Computed values

r²SCAN predicts that the (0001) surface of β-MoSi2 [P6222] (11.0 Å film) has a surface energy of 2.12 J/m2.
vdW-DF-cx gives the (1 1 0) surface plane of RuNiAl2 [P4/mmm] (8.5-Å-thick slab) (remark: doubtful: it includes the strain energy of another functional's geometry) a surface energy of 2.43 J/m2.
SevenNet-l3i5 (machine-learned potential) predicts that the (010) surface of SnSiO4 [Cmmm] (6.4 Å film) has a surface energy of 0.95 J/m2.
MEAM (force field) gives the (10-10) surface plane of iron palladium (FePd) [R-3m] (6.2-Å-thick slab) a surface energy of 1.97 J/m2.
PET-MAD-S 1.6 (machine-learned potential) gives the (0 0 1) surface plane of Hf2ZrC3 [Immm] (14.9-Å-thick slab) a surface energy of 3.79 J/m2.
MACE-MPA-0 (machine-learned potential) predicts that the (1 0 0) surface plane of NbWMo [Fmm2] (6.4-Å-thick slab) has a surface energy of 3.18 J/m2.
r²SCAN predicts that the (0 0 1) surface plane of bcc iron (5.7-Å-thick slab) (remark: doubtful: it includes the strain energy of another functional's geometry) has a surface energy of 2.42 J/m2. In experiments on Fe (Im-3m), the mean surface energy is 2 J/m².
PET-OMat-S (machine-learned potential) gives the (11-20) surface plane of ScTlS2 [P6_3/mmc] (3.7-Å-thick slab) a surface energy of 0.31 J/m2.
PBE gives the (100) surface of NbReSi4 [C2/m] (4.0 Å film) a surface energy of 2.02 J/m2.
r²SCAN gives the (0001) surface plane of aluminium sulfide (Al2S3) [R-3c] (8.2-Å-thick slab) (remark: doubtful: it includes the strain energy of another functional's geometry) a surface energy of 0.14 J/m2.
r²SCAN gives the (110) surface of D03 Fe3Ga [Fm-3m] (8.0 Å film) (remark: doubtful: it includes the strain energy of another functional's geometry) a surface energy of 1.81 J/m2.
PBEsol gives the (0 1 0) surface plane of HfSnO4 [Cmmm] (13.6-Å-thick slab) a surface energy of 1.24 J/m2.
PBEsol predicts that the (11-20) surface of Ga2AlAsSb2 [P3m1] (6.4 Å film) has a surface energy of 0.61 J/m2.
PBE gives the (0 1 0) surface plane of SnGeO4 [Cmmm] (6.6-Å-thick slab) a surface energy of 0.79 J/m2.
PET-OMat-S (machine-learned potential) predicts that the (100) surface of ZrTiSi2 [Pmn21] (3.7 Å film) has a surface energy of 1.85 J/m2.
SevenNet-0 (machine-learned potential) predicts that the (11-20) surface of PdNiAgIn2 [P3m1] (4.4 Å film) has a surface energy of 0.79 J/m2.
MEAM (force field) gives the (0 0 1) surface plane of FeCo3 [C2/c] (6.1-Å-thick slab) a surface energy of 2.03 J/m2.
optB88-vdW predicts that the (1 0 0) surface plane of Ga2Ta3 [P4/mbm] (10.2-Å-thick slab) (remark: doubtful: it includes the strain energy of another functional's geometry) has a surface energy of 2.74 J/m2.
PBEsol gives the (1 1 1) surface plane of yttrium hexaboride (YB6) [Pm-3m] (11.7-Å-thick slab) (remark: doubtful: it includes the strain energy of another functional's geometry) a surface energy of 1.60 J/m2.
PBE+rVV10L gives the (0 0 1) surface plane of C49 zirconium disilicide (11.0-Å-thick slab) (remark: doubtful: it includes the strain energy of another functional's geometry) a surface energy of 1.72 J/m2.
MACE-MPA-0 (machine-learned potential) gives the (111) surface of TeS3 [Im-3m] (4.8 Å film) a surface energy of 0.04 J/m2.
PET-OMat-S (machine-learned potential) predicts that the (10-10) surface plane of LaNiZn [P-62m] (18.9-Å-thick slab) has a surface energy of 1.02 J/m2.
PBE predicts that the (0001) surface plane of tellurium (Te) [P3_121] (8.0-Å-thick slab) (remark: doubtful: it includes the strain energy of another functional's geometry) has a surface energy of 0.52 J/m2.
PBE+D3(BJ) predicts that the (0001) surface plane of akimotoite (magnesium metasilicate) (4.6-Å-thick slab) (remark: doubtful: it includes the strain energy of another functional's geometry) has a surface energy of 1.51 J/m2.
PBE+D3(BJ) predicts that the (1 1 0) surface plane of NaAgO [F-43m] (8.1-Å-thick slab) (remark: doubtful: it includes the strain energy of another functional's geometry) has a surface energy of 0.52 J/m2.
PET-MAD-S 1.6 (machine-learned potential) gives the (0 0 1) surface plane of gamma′-Cu3Al (13.7-Å-thick slab) a surface energy of 1.67 J/m2.
r2SCAN+SOC predicts that the (0001) surface plane of alpha-quartz germania (13.3-Å-thick slab) (remark: doubtful: it includes the strain energy of another functional's geometry) has a surface energy of 0.79 J/m2.
PBE predicts that the (0 1 0) surface plane of AlBN2 [Cm] (4.1-Å-thick slab) has a surface energy of 1.90 J/m2.
PBE+D3(BJ) predicts that the (0001) surface of hcp Zn [P63/mmc] (12.3 Å film) has a surface energy of 0.78 J/m2. Experiment gives it a surface energy of 0.575 J/m² (hcp, single crystal, (0001) face, cleavage).
WC predicts that the (1 0 0) surface plane of indium bismuthide (InBi) [P4/nmm] (14.9-Å-thick slab) (remark: doubtful: it includes the strain energy of another functional's geometry) has a surface energy of 0.51 J/m2.
PBE predicts that the (0 0 1) surface plane of B20 nickel monosilicide (6.7-Å-thick slab) (remark: doubtful: it includes the strain energy of another functional's geometry) has a surface energy of 0.82 J/m2.
SevenNet-l3i5+D3(BJ) (machine-learned potential) predicts that the (11-20) surface plane of hexagonal cadmium sulphide (4.2-Å-thick slab) has a surface energy of 0.45 J/m2.